Calculations on HfO2 with an O vacancy on a threefold site next to Si (Δμ(O) = −3 eV) with VASP (PBEsol, Makov-Payne) yield a trap depth of the first electron of 1.07 eV, a vertical excitation energy of the first trapped electron to the conduction band edge of 2.08 eV and a binding energy E_bind of 0.855 eV.